Ga7N2P5 (space group R3m, #160) / PBEsol / volume per atom 17.5 Å3/atom
Mg2PbN2 (space group P-3m1, #164) / PBE+D3(BJ) / volume per atom 14.4 Å3/atom
WTiO5 (space group Pmm2, #25) / PET-OMat-S (machine-learned potential) / volume per atom 13.6 Å3/atom
ordered ZnSe0.5S0.5 (space group P-4m2, #115) / Stillinger-Weber (force field) / volume per atom 21.5 Å3/atom